Simulation summary

Task: estimate the r2SCAN+U result for CaSmCuO3Cl (P4/nmm) (remark: 4f levels left out).
Answer: computed minimum vertical gap between the valence and conduction bands 1.95 eV

Q: What does r2SCAN+rVV10 give for triclinic C5H7N3OS (P-1, no. 2)?
A: The H–O nearest-neighbor distance is 0.99 Å, the C–H nearest-neighbor distance is 1.09 Å, the C–N nearest-neighbor distance is 1.17 Å and the C–S nearest-neighbor distance is 1.75 Å.

Task: estimate the r²SCAN result for cubic Cd3F12NaRb4 (Im-3m, no. 229).
Answer: mean Rb Bader volume 25.4 Å³, mean Na Bader volume 7.8 Å³, mean Cd Bader volume 13.1 Å³ and mean F Bader volume 15.7 Å³

Q: What does r²SCAN give for Y3Ru4Ge13 (Pm-3n)?
A: The mean atomic volume is 18.2 Å³/atom.